Calculated properties

- regular Si-Si bond with added 2 H near the interface of SiO2 on Si(001) (model 2), 1.9 Å from interface 1 on the Si side: HISS (remark: one site in one model; the defect moves or rebonds away from this site; not checked against measurements) energy of the passivation reaction with respect to free H₂ molecules, for a Fermi level at the center of the Si bandgap (negative values exothermic) -0.26 eV
- reaction SiC* → C* + Si* on Si-terminated C54-TiSi2(111): harmonic transition-state theory on rev-vdW-DF2 (remark: this method missed its lab check on barriers) decadic logarithm of the forward rate coefficient in s⁻¹ at 200 °C -0.3, decadic logarithm of the forward rate coefficient in s⁻¹ at 300 °C 2.0, decadic logarithm of the forward rate coefficient in s⁻¹ at 400 °C 3.7
- SiMe3(NEt2) adsorbed on dried amorphous SiO2, with strained, exposed Si and 1.4 free OH per nm², coverage 0.69 per nm², intact: r2SCAN+rVV10 (remark: one small patch, and a learned potential made the glass; the surface is metastable, as it has a lower form) deformation energy of the surface 1.31 eV, ΔE_def of the adsorbate 0.56 eV, interaction energy between the deformed adsorbate and the deformed surface -3.55 eV, nonlocal dispersion component of E_ads -0.63 eV
- monoclinic HfO2 [P21/c], C on O's site next to interstitial H, on the O site with 3 Hf neighbours at a mean 2.08 Å, net spin 0 μB at charge +3 and 1 μB at charge +2, in a metastable form at charge +2: HISS (remark: it has rearranged away from the named sites; one charge is never the lowest (negative U); such barriers missed their lab check, and real ones can be far lower) nonradiative electron capture barrier in the Marcus approximation, charge state +3 before capture 0.00 eV